crystal  symmetry  system  theory  remark  result  experimental value
silicon  Fd-3m, No. 227  recoil event initiated on the silicon sublattice, 4 Si nearest neighbours, 144-atom supercell at 0 K, initial velocity ~3° from [-3-1-1] and 57° from the vector to one of those neighbours, aimed to miss the Si atom 4.5 Å ahead by 0.2 Å  r2SCAN molecular dynamics  not checked against measurements; may be too low, as the damage wasn't relaxed  displacement threshold T_d for residual damage of any type 21.6 eV; TDE for Frenkel pair production (PKA or any other atom) 21.6 eV  -
isolated Ne⁰–Au⁰ atom pair  -  zero of energy at infinitely separated atoms, lowest electronic state obtained  scalar-relativistic r2SCAN  not checked against measurements  two-body interaction energy at 0.25 Å separation 7581.4 eV; two-body interaction energy at 0.3 Å separation 4856.0 eV; two-body interaction energy at 0.35 Å separation 3260.9 eV; two-body interaction energy at 0.4 Å separation 2279.6 eV; two-body interaction energy at 0.45 Å separation 1636.0 eV; two-body interaction energy at 0.5 Å separation 1192.8 eV  -
the reaction HCOOH* + F* → HCOO* + HF* on Mo(110) precovered with 10.7 F per nm²  -  1.12 nm² cell  optB88-vdW//rev-vdW-DF2  the same calculation in rev-vdW-DF2 missed its lab check on clean surfaces' barriers; the layer has a lower arrangement that the search missed; the layer rearranges into a higher form than its reference, and a lower one may exist  ΔΔE_TS (covered − clean, each vs. gas phase) 0.69 eV  -
a C dangling bond (backed by three Si) near the interface of SiO2 on the polar faces of 4H-SiC (model 4)  -  0.8 Å into the 4H-SiC from interface 2, the C face, (000-1), of 4H-SiC against SiO2, total charge 0, reaction: C• + H2 → C-H + H  RPBE + transition-state theory with a kT/h prefactor  one path at one site in one model; the same calculation in HSE06 missed its lab check  log₁₀ of the forward reaction rate (s⁻¹) including zero-point energy at 125 °C 7.1; log₁₀ of the forward reaction rate (s⁻¹) including zero-point energy at 400 °C 9.7; log10 of the ZPE-corrected reverse rate constant in s⁻¹ at 125 °C 8.4; log10 of the ZPE-corrected reverse rate constant in s⁻¹ at 400 °C 10.5  -
the transition state in the aqueous cleavage of the Si-H bond of Si(SiH3)3-H (a cluster model of silicon) by HF with acetic acid  -  3 further explicit waters, etchant at 1 mol/L, its parts already together, direct path with no adduct; at this point: Si-F forms, Si-H breaks and 5 H transfers  B3LYP-D4/C-PCM  -  silicon–hydrogen separation along the bond to the leaving group 1.814 Å; modulus of the imaginary frequency ω_i 601 1/cm; forming Si–F bond distance 1.792 Å; angle θ between the incipient bond and the bond to the leaving group (LG) 178 degrees  -
an isolated pair of neutral K and Au atoms  -  lowest electronic state found, classical scattering by the repulsive part of the potential, by centre-of-mass energy  scalar-relativistic ωB97M-V  not checked against measurements  momentum-transfer cross section at 100 eV 4.42 Å²; momentum-transfer cross section at 300 eV 2.75 Å²; momentum-transfer cross section at 1000 eV 1.52 Å²; momentum-transfer cross section at 3000 eV 0.794 Å²  -
low quartz (silica)  -  interstitial Cu, ground-state structure at each charge state q  r2SCAN meta-GGA  a doubtful state; not checked against measurements  relaxation volume of the defect with charge -1, electron chemical potential at the VBM 36.7 Å3; relaxation volume (charge state -1, electron reservoir at the CBM) 21.8 Å3; dE_f/dε_∥ ((001) biaxial strain, tension positive, charge state -1, E_F = E_VBM) -234 meV/%; strain sensitivity of the defect formation energy under [100] uniaxial tensile stress, signed minimum over orientations (q = -1, Fermi level at VBM) -100 meV/%; upper limit over orientations of the formation energy vs. tensile strain slope, uniaxial stress along [100], charge -1, Fermi energy at the valence band edge -93 meV/%  -
gas-phase SnH(SiH3) fragmentation yielding SnH and SiH3  -  -  PBE0-D3(BJ)//ωB97X-D3(BJ)  not checked against measurements  ΔE_diss(0 K) 2.16 eV  -
cubic gallium arsenide  -  interstitial Cu  DD-RSH-CAM + a hydrogenic model with r2SCAN's band mass  a lower state may be missing; spin-orbit coupling matters here, and is left out; less sure for a partly filled d or f shell; this method missed its lab check  (+1/0) level relative to the valence band maximum 1.57 eV; (+1/0) level's depth below the conduction band minimum 0.00 eV  GaAs (F-43m): defect level below the conduction band = 0.07 eV (for Cu, single donor, interstitial), defect level below the conduction band = 0.07 eV (for Cu, interstitial, single donor)
bare TiN(100) surface  -  reaction [C4H9S]* + RuCp2 → C5H5* + [C4H9S]Ru(C5H5) (RuCp2 = bis(cyclopentadienyl)ruthenium) at a full inhibitor layer of butanethiol (bound by BuSH → C4H9S* + ½ H2; 5.6 per nm²), simulation cell cross-section 1.78 nm²  optB88-vdW//r2SCAN+rVV10  not checked against measurements; from a constrained structure, not a true saddle; the reference layer relaxed to a lower form  ΔE‡ relative to the separated reactants 6.56 eV; ΔE‡ (from the adsorbed state) 7.14 eV  -
m-ZrO2 (001) slab in vacuum (P21/c, 6 cation layers)  -  biaxial strain ε = +1.5%, bare surfaces  HSE06 on r2SCAN+rVV10 geometries  not checked against measurements; the k-mesh can miss a band edge  ionization energy averaged over both surfaces 7.90 eV; depth of the conduction band minimum below the vacuum level, averaged over both faces 2.89 eV; theoretical energy band gap (counting any surface states) 5.01 eV  -
CaCu2Ge2  I4/mmm, No. 139  single-crystalline, (101) top surface, in-plane current with I ⟂ [010], specularity parameter p = 0 at all surfaces  r2SCAN + a Boltzmann size-effect model  not checked against measurements; its bulk resistivity comes from a calculation that missed its lab check  ρ(295 K) of a square wire, w = h = 5 nm 25.2 μΩ cm; ρ(295 K) of a square wire, w = h = 10 nm 16.5 μΩ cm; ρ(295 K) of a square wire, w = h = 20 nm 12.0 μΩ cm  -
gas-phase EI fragmentation SrF2 + e⁻ → [SrF]⁺ + F + 2e⁻  -  -  CCSD(T)//ωB97X-D3(BJ)  not checked against measurements  thermodynamic threshold energy at 0 K 11.27 eV  -
2H-MoSe2 (P63/mmc) with Ta on 12.5% of the Mo sites (2.0×10²¹ cm⁻³)  -  bulk layered crystal, periodic array of neutral dopants, at the undoped r2SCAN+rVV10 lattice  r2SCAN on r2SCAN+rVV10 geometries  not checked against measurements  spin-orbit-induced change in the band-filling energy E_v − E_F of the undoped host at equivalent rigid-band hole doping -0.015 eV  -
amorphous indium gallium zinc oxide with an atomic ratio of In:Ga:Zn = 2:2:1  -  In atom (bonded to 5 O; 2.35 Å from the defect) at interstitial H (charge +1; as a hydroxyl; nearest metals In at 2.3 Å, In at 2.6 Å, In at 2.7 Å, In at 2.7 Å and Ga at 3.0 Å)  HSE06 on r2SCAN geometries  such values missed their lab check, which had only other elements; a learned potential made the glass; includes a lasting rearrangement of the glass  ¹¹⁵In quadrupolar coupling constant C_Q 106 MHz  -
monoclinic gallium oxide  -  Hg incorporated on the Ga sublattice, 6-fold O-coordinated Ga site, mean distance 2.00 Å, total magnetic moment 1 μB for q = 0 and 0 μB for q = -1  DD-r2SCAN  -  mass-weighted lattice relaxation ΔQ between the 0 and -1 charge states 3.13 amu^½ Å; max. atomic displacement, 0/-1 0.20 Å  -
the reaction Ru(C6H6)(chd)(g) + 24 H2O(g) → Ru(s) + 12 CO2(g) + 31 H2(g)  -  chd: 1,3-cyclohexadiene  RPBE//rev-vdW-DF2  this method missed its lab check, putting depositions too far uphill  reaction energy from total electronic energies 8.90 eV; reaction free energy at 200 °C with each gas at 1 bar -5.70 eV; reaction free energy at 300 °C with each gas at 1 bar -7.61 eV; reaction free energy at 400 °C with each gas at 1 bar -9.60 eV  -
gas-phase dissociative ionization e⁻ + GaH3(NCMe) → GaH2(NCMe) + H⁺ + 2 e⁻  -  NCMe: acetonitrile  B2GP-PLYP-D3(BJ)//ωB97X-D3(BJ)  not checked against measurements  thermodynamic threshold energy at 0 K 17.02 eV  -
HI* + * → H* + I* on Si-terminated NbSi2(10-12), with * a surface site  -  -  optB88-vdW//rev-vdW-DF2  the same calculation in rev-vdW-DF2 missed its lab check; the surface itself rearranges  activation energy (E_a) relative to the adsorbed reactant state 0.10 eV; transition-state energy relative to the gas-phase reactant -0.27 eV  -
gaseous Mo(CH3N(CH3)NH)Cl3  -  -  ωB97M-V//ωB97X-D3(BJ)  the singlet is spin-contaminated, so the true gap may be twice this  singlet energy relative to the triplet 34.1 kJ mol⁻¹  -
dissociative electron capture by gaseous TiH2F2 to give TiH2F + F⁻  -  -  ωB97M-V//ωB97X-D3(BJ)  not checked against measurements; an electronic state is unsure  thermodynamic threshold energy at 0 K 2.64 eV  -
amorphous indium gallium zinc oxide with an atomic ratio of In:Ga:Zn = 3:2:1  -  Ga atom (bonded to 4 O; 3.03 Å from the defect) at an O vacancy (charge 0; the missing O was bonded to 2 In and 1 Ga; nearest metals In at 1.8 Å, In at 2.3 Å, Ga at 2.6 Å, Ga at 3.0 Å and Ga at 3.3 Å)  HSE06 on r2SCAN geometries  such values missed their lab check; a learned potential made the glass; it may ionize in a larger cell  gallium-71 quadrupolar coupling C_Q -10.8 MHz  -
interstitial O in a non-crystalline In-Ga-Zn mixed oxide (In:Ga:Zn = 1:4:1 by moles of metal)  -  incorporated as peroxide when the defect charge is 0, one O forming bonds of 2.19 and 2.19 Å to In, the other of 1.87 Å to Ga and 2.27 Å to In  r2SCAN meta-GGA  a learned potential made the glass; not checked against measurements, and a related check on crystals missed; a single hole may be bound too weakly; one site in one model; includes a lasting rearrangement of the glass; a lower form of another sort isn't counted  (0/-1) level's depth below the conduction band minimum 0.95 eV; (-1/-2) level's depth below the conduction band minimum 1.50 eV; (0/-1) level relative to the valence band maximum 0.73 eV; (-1/-2) level relative to the valence band maximum 0.18 eV  -
a-In-Ga-O (cation ratio In:Ga = 2:1)  -  O atom (bonded to 2 In and 1 Ga; 3.49 Å from the defect) at interstitial H (charge -1; as H on metal; nearest metals In at 1.9 Å, In at 2.0 Å, In at 2.4 Å, Ga at 2.7 Å and Ga at 3.2 Å)  HSE06 on r2SCAN geometries  such values missed their lab check; a learned potential made the glass; usually not the lowest form at this charge  ¹⁷O QCC (C_Q) 6.36 MHz  -
the reactant complex of the gas-phase oxidative addition MoBr4 + NH3 → MoH(NH2)Br4  -  triplet  ωB97X-D3(BJ)  -  interatomic distance R(N-H) for the bond cleaved during the reaction 1.02 Å; Mayer bond order of the reaction's scissile N–H bond 0.96; Mo–N separation for the bond created by the reaction 2.27 Å; Mayer bond index of the Mo-N bond that the reaction creates 0.43; Mo–H separation for the bond created by the reaction 2.79 Å; Mayer bond index of the Mo-H bond that the reaction creates 0.00  -
gaseous MoO(OH)2  -  name: dihydroxooxomolybdenum  PBE0-D3(BJ)//ωB97X-D3(BJ)  the singlet is spin-contaminated, so the true gap may differ much; a ground state's spin is unsure  electronic energy difference (singlet minus triplet) 0.18 eV  -
gaseous LaCl3(NH3)  -  name: amminetrichlorolanthanum  ωB97X-D3(BJ)  -  Hirshfeld partial charge on lanthanum 0.80 e; Hirshfeld charge on each Cl atom -0.35 e; q_Hirshfeld(NH3) 0.27 e  -
SrCd  Pm-3m, No. 221  DFT-r2SCAN optimised crystal structure  LAK + Boltzmann transport with a constant mean free path  the same calculation in r2SCAN missed its lab check  apparent carrier concentration from the magnitude of the mean Hall coefficient at 295 K 8.13 ×10²² cm⁻³; Hall mobility at 295 K divided by the mean free path in nm 0.563 cm²/Vs  -
reaction Co(PF3)* → Co* + PF3* on Co/Si-terminated CoSi(100) precovered with 15.4 Si per nm²  -  cell cross-section 1.17 nm^2  RPBE//rev-vdW-DF2  this method puts whole depositions too far uphill; the surface itself rearranges; the layer rearranges into a higher form than its reference, and a lower one may exist  reaction energy relative to isolated adsorbed species, without coadsorbate interactions 0.92 eV  -
tantalum carbide  Fm-3m, No. 225  B bound to the Ta vacancy  PBEsol on rescaled r2SCAN geometries  not checked against measurements  log10 of the vacancy-to-host-atom ratio at which half of the boron is trapped at 100 °C -46.3; log10 of the vacancy-to-host-atom ratio at which half of the boron is trapped at 400 °C -25.9; log10 of the vacancy-to-host-atom ratio at which half of the boron is trapped at 800 °C -16.4  -
a-InGaZnO4 (6.9 OH/nm²)  -  C atom (bonded to 3 H and Al; C-Al 1.97 Å) of intact adsorbed AlMe2Cl, surface coverage 0.86 nm⁻²  HSE06 ΔSCF on r2SCAN+rVV10 geometries  its lab check passed, but had no case like this; one small patch, and a learned potential made the glass; the surface is metastable, as it has a lower form; a bond of the surface opens  C 1s binding energy (referenced to the vacuum level of the adsorbate-free surface, calibrated to one measured line) 288.41 eV  -
Mo(110)/a-Al2O3/Mo(110) stack  -  -  r2SCAN meta-GGA  one small model of the interface  net electron gain of the electrode per interface area, Bader partitioning -2.00 per nm²  -